When Ga4BP5 [I-4m2] is calculated with HSE, the calculated widest gap in the density of states around E_F is 1.395 eV and the calculated energy gap between occupied and unoccupied states is 1.395 eV.
When the (010) face of BaZnInGa2 [Imm2] (11.3 Å slab) is calculated with GGA-PBEsol, the surface energy is 0.79 J m-2.